{"formula": "LiCrVSe4", "sg": "Imma", "xc": "r2SCAN+rVV10", "average volume per atom [A^3/atom]": 20.4}
{"formula": "GeBAsO6", "sg": "Cc", "xc": "DFT (r2SCAN)", "average volume per atom [A^3/atom]": 11.3}
{"formula": "Al2HfSe5", "sg": "C2/m", "xc": "r2SCAN+rVV10", "mass density [g/cm^3]": 4.97, "E_hull (compound itself excluded from the hull) [meV/atom]": 43, "E_coh [eV/atom]": 4.62}
{"formula": "BaPt5In2", "sg": "Pna21", "xc": "DFT (r2SCAN)", "mass density [g/cm^3]": 13.57, "E_hull (compound itself excluded from the hull) [meV/atom]": 130, "E_coh [eV/atom]": 4.96, "total density of states (TDOS) at E_F [per eV per atom]": 0.51}
{"formula": "CaPtP2F2", "sg": "P2_1/c", "case": "NM calculation", "xc": "DFT (r2SCAN)", "theoretical energy band gap [eV]": 0.55}
{"formula": "CrZr2AsSe4", "sg": "P3m1", "xc": "r2SCAN+rVV10", "average volume per atom [A^3/atom]": 23.3}
{"formula": "Ti16OsCu5Te2", "sg": "P1", "xc": "HSE06+D3", "maximum local magnetic moment [Bohr magnetons]": 0.16, "saturation magnetization [T]": 0.03}
{"formula": "WC-type tantalum monoarsenide", "xc": "DFT (r2SCAN)", "total magnetic moment per atom [μ_B/atom]": 0.00}
{"formula": "Mn2ZnC", "sg": "P6_3/mmc", "xc": "DFT (r2SCAN)", "theoretical energy band gap [eV]": 0.00}
{"formula": "(111)-oriented Na2CoAlO4 surface", "sg": "P2/m", "case": "NM calculation", "xc": "DFT (r2SCAN)", "surface energy σ [J m⁻²]": 1.00}
{"formula": "ZrTi3N4", "sg": "Cmmm", "xc": "DFT (r2SCAN)", "compression modulus [GPa]": 282}
{"formula": "ErNi2ScO5", "sg": "Pbam", "xc": "r2SCAN+U", "remark": "4f moments left out; the magnetic order is undecided", "total magnetic moment per atom [μ_B/atom]": 0.22}